Cr6IrRh (space group Pm-3) (+2% biaxial strain in the (001) plane) was studied in r2SCAN, where its ρ equals 10.14 g/cc, its ⟨dNN⟩ equals 2.345 angstrom, its minimum distance from Ir to its nearest neighbors equals 2.562 angstrom, its maximum first-shell Ir–neighbour separation r_max equals 2.605 angstrom and its lattice strain Δd/d0 of the (001) planes equals -1.562 %.
MnFe2SiGe (space group Pmm2) was studied in r2SCAN, where its ρ equals 6.665 g/cc, its ⟨dNN⟩ equals 2.406 angstrom, its lattice parameter a equals 3.977 angstrom, its cell length b equals 10.21 angstrom and its c equals 6.559 angstrom.
TlInF2 (space group Amm2) was studied in HSE06, where its ρ equals 6.406 g/cc, its ⟨dNN⟩ equals 2.358 angstrom, its lattice parameter a equals 3.718 angstrom, its cell length b equals 3.715 angstrom, its c equals 13.41 angstrom and its mean In-site bond distance (CN = 5) equals 2.617 angstrom.
Within r2SCAN, IrSn (space group Pm-3m) is found to have a ρ of 14.85 g/cc, a ⟨dNN⟩ of 2.827 angstrom, a lattice parameter a of 3.264 angstrom and a shortest distance between iridium and a neighbouring atom of 2.827 angstrom.
Pb2Hg3SeTe4 (space group I4mm) was studied in r2SCAN, where its ρ equals 8.761 g/cc, its ⟨dNN⟩ equals 2.930 angstrom, its lattice parameter a equals 4.472 angstrom, its c equals 30.43 angstrom and its average distance from the Hg site to the atoms in its nearest-neighbour shell equals 3.061 angstrom.
ScRhCoSi2 (space group C2) was studied in r2SCAN, where its ρ equals 6.043 g/cc, its ⟨dNN⟩ equals 2.393 angstrom, its lattice parameter a equals 5.482 angstrom, its cell length b equals 16.39 angstrom, its c equals 5.549 angstrom and its β (conventional cell) equals 119.6 °.
Within r2SCAN, K4MgAsP (space group R3m) is found to have a ρ of 1.802 g/cc, a ⟨dNN⟩ of 2.941 angstrom, a lattice parameter a of 5.780 angstrom, a c of 27.38 angstrom and a mean Mg-site bond distance (CN = 2) of 2.416 angstrom.
Within r2SCAN, Co2Pt5Ge3Si5 (space group R3m) is found to have a ρ of 10.01 g/cc, a ⟨dNN⟩ of 2.387 angstrom, a lattice parameter a of 3.646 angstrom, a c of 62.76 angstrom and a mean Ge-site bond distance (CN = 8) of 2.753 angstrom.
La2Y3ScS9 (space group P3m1) was studied in HSE06, where its ρ equals 4.077 g/cc, its ⟨dNN⟩ equals 2.738 angstrom, its lattice parameter a equals 4.404 angstrom, its c equals 21.30 angstrom and its average distance from the S site to the atoms in its nearest-neighbour shell equals 3.050 angstrom.
Within r2SCAN, FeRuAu2O8 (space group I-4) is found to have a ρ of 7.633 g/cc, a ⟨dNN⟩ of 1.801 angstrom, a lattice parameter a of 4.920 angstrom, a c of 12.20 angstrom and a mean Au-site bond distance (CN = 8) of 2.438 angstrom.
Within r2SCAN, Cd7S2Se2Te3 (space group R-3m) is found to have a ρ of 6.757 g/cc, a ⟨dNN⟩ of 2.869 angstrom, a lattice parameter a of 4.093 angstrom, a c of 70.74 angstrom and a mean Cd-site bond distance (CN = 6) of 2.904 angstrom.
Within r2SCAN, BaYAg4 (space group F-43m) is found to have a ρ of 7.705 g/cc, a ⟨dNN⟩ of 3.072 angstrom, a lattice parameter a of 8.277 angstrom and a mean Ag-site bond distance (CN = 6) of 2.926 angstrom.
Within r2SCAN, Cd2Hg2SeTe3 (space group Amm2) is found to have a ρ of 6.670 g/cc, a ⟨dNN⟩ of 2.757 angstrom, a lattice parameter a of 4.586 angstrom, a cell length b of 9.170 angstrom, a c of 12.88 angstrom and a mean Hg-site bond distance (CN = 4) of 2.810 angstrom.
Within r2SCAN, MgCu2HfTe4 (space group I-42m) is found to have a ρ of 5.846 g/cc, a ⟨dNN⟩ of 2.649 angstrom, a lattice parameter a of 6.228 angstrom, a c of 12.30 angstrom and a mean Hf-site bond distance (CN = 4) of 2.738 angstrom.
Within PBEsol, Y6Fe4AgAu (space group I4/mmm) is found to have a ρ of 7.406 g/cc, a ⟨dNN⟩ of 2.918 angstrom, a lattice parameter a of 4.772 angstrom, a c of 20.90 angstrom and a mean Fe-site bond distance (CN = 14) of 3.110 angstrom.
Within r2SCAN, cubic perovskite SrNbO3 (space group Pm-3m) (+2% biaxial strain in the (001) plane) is found to have a ρ of 5.602 g/cc, a ⟨dNN⟩ of 2.196 angstrom, a minimum distance from O to its nearest neighbors of 1.996 angstrom, a maximum first-shell O–neighbour separation r_max of 2.060 angstrom and a lattice strain Δd/d0 of the (001) planes of -1.161 %.